Simulation summary

RPBE//r2SCAN+rVV10 run on bulk MnCl₂ crystal [R-3m], etch reaction MnCl2(s) + H2(g) → MnHCl(g) + HCl(g) (remark: only r2SCAN+rVV10 has a lab check's verdict) finished: overall ΔE per removed atom = 2.51 eV